Calculated properties

With r²SCAN+rVV10, we obtain for single Nb atom on freestanding 1T-ZrS2 monolayer with one S vacancy in the top S layer (in its adsorbed configuration, reached from the upper face) a Bader charge of Nb of 0.57 e, a Hirshfeld moment of Nb of 0.76 μB, a net spin moment of 1 μB, a shortest Nb-S distance of 2.37 Å and a shortest Nb-Zr distance of 2.96 Å.